First-principles data

With LAK, we obtain for α-SnSe in Pnma (+1.5% uniaxial strain along [100], other dimensions held) (remark: doubtful: the k-points may have missed a band edge, or a crossing of bands) an average electron effective mass of 0.23 m_e.
Experiment gives BaSnO3 (cubic perovskite, Pm-3m) an electron mass of 0.36 m_e (film, 7.6e+20 carriers per cm³, degenerate n-type, raised by nonparabolicity). With GGA-PBE, we obtain for cubic BaSnO$_{3}$ (-0.5% uniaxial strain along [001]) an average electron effective mass of 0.12 m_e.